Calculations on orthorhombic LiBNH<sub>5</sub> (space group Pbca) with r²SCAN+rVV10 yield an energy cost of exfoliation per unit area (ΔE<sub>exf</sub>) of 19.2 meV Å⁻², an exfoliation energy per atom of 21 meV atom⁻¹, an ionization potential (IP) of the isolated layer of 5.15 eV and an E<sub>vac</sub> − E<sub>CBM</sub> (monolayer) of 0.69 eV.

Calculations on monoclinic PdSnS<sub>4</sub> (space group C2/m) with r²SCAN+rVV10 yield an energy cost of exfoliation per unit area (ΔE<sub>exf</sub>) of 21.6 meV Å⁻², an exfoliation energy per atom of 80 meV atom⁻¹ and an ionization potential (IP) of the isolated layer of 6.57 eV.

Calculations on trigonal LaYC (space group P3m1) with r²SCAN+rVV10 yield an energy cost of exfoliation per unit area (ΔE<sub>exf</sub>) of 84.2 meV Å⁻², an exfoliation energy per atom of 322 meV atom⁻¹, an exfoliation energy from a more stable stacking of 87.8 meV Å⁻², a monolayer DOS at E<sub>F</sub> of 0.58 per eV per atom and an electrostatic potential step across the monolayer of 0.69 eV.

With r²SCAN+rVV10, we obtain for monoclinic Ni<sub>3</sub>IrTe<sub>8</sub> (space group C2/m) an energy cost of exfoliation per unit area (ΔE<sub>exf</sub>) of 35.8 meV Å⁻², an exfoliation energy per atom of 156 meV atom⁻¹, a monolayer DOS at E<sub>F</sub> of 0.20 per eV per atom, a monolayer WF of 4.84 eV and a monolayer thickness between outermost atomic centers of 2.81 Å.

Calculations on trigonal MgGa<sub>2</sub>H<sub>2</sub>F<sub>6</sub> (space group P-3m1) with r²SCAN+rVV10 yield an energy cost of exfoliation per unit area (ΔE<sub>exf</sub>) of 10.5 meV Å⁻², an exfoliation energy per atom of 26 meV atom⁻¹, an ionization potential (IP) of the isolated layer of 8.50 eV, an E<sub>vac</sub> − E<sub>CBM</sub> (monolayer) of 1.26 eV and a monolayer thickness between outermost atomic centers of 6.97 Å.

Calculations on rhombohedral Ba<sub>2</sub>PtAl (space group R3m) with r²SCAN+rVV10 yield an energy cost of exfoliation per unit area (ΔE<sub>exf</sub>) of 35.4 meV Å⁻², an exfoliation energy per atom of 149 meV atom⁻¹, a monolayer DOS at E<sub>F</sub> of 0.93 per eV per atom, a monolayer WF of 2.46 eV and a monolayer thickness between outermost atomic centers of 4.25 Å.

Calculations on La2NI2Cl (space group C2/m) with r²SCAN+rVV10 yield an energy cost of exfoliation per unit area (ΔE<sub>exf</sub>) of 16.4 meV Å⁻², an exfoliation energy per atom of 61 meV atom⁻¹ and an ionization potential (IP) of the isolated layer of 6.17 eV.

Calculations on Ta2VSe6 (space group C2/m) with r²SCAN+rVV10 yield an energy cost of exfoliation per unit area (ΔE<sub>exf</sub>) of 20.2 meV Å⁻², an exfoliation energy per atom of 73 meV atom⁻¹ and an exfoliation energy from a more stable stacking of 21.8 meV Å⁻².

Calculations on NiMnTe4 (space group P2/m) with r²SCAN+rVV10 yield an energy cost of exfoliation per unit area (ΔE<sub>exf</sub>) of 28.3 meV Å⁻², an exfoliation energy per atom of 124 meV atom⁻¹, a monolayer DOS at E<sub>F</sub> of 0.54 per eV per atom, a monolayer WF of 4.79 eV and a net magnetic moment of the monolayer of 2.82 μB per formula unit.

Calculations on rhombohedral Bi<sub>2</sub>MgS<sub>4</sub> (space group R-3m) with r²SCAN+rVV10 yield an energy cost of exfoliation per unit area (ΔE<sub>exf</sub>) of 17.2 meV Å⁻², an exfoliation energy per atom of 33 meV atom⁻¹ and an ionization potential (IP) of the isolated layer of 6.43 eV.

With r²SCAN+rVV10, we obtain for tetragonal V<sub>2</sub>Te (space group P4/nmm) an energy cost of exfoliation per unit area (ΔE<sub>exf</sub>) of 31.9 meV Å⁻², an exfoliation energy per atom of 56 meV atom⁻¹, a monolayer DOS at E<sub>F</sub> of 0.54 per eV per atom, a monolayer WF of 4.00 eV and a net magnetic moment of the monolayer of 0.45 μB per formula unit.

Calculations on monoclinic C<sub>4</sub>H<sub>2</sub>O<sub>4</sub>Pb (space group P2<sub>1</sub>/c) with r²SCAN+rVV10 yield an energy cost of exfoliation per unit area (ΔE<sub>exf</sub>) of 20.1 meV Å⁻², an exfoliation energy per atom of 26 meV atom⁻¹, an ionization potential (IP) of the isolated layer of 6.27 eV and an E<sub>vac</sub> − E<sub>CBM</sub> (monolayer) of 2.65 eV.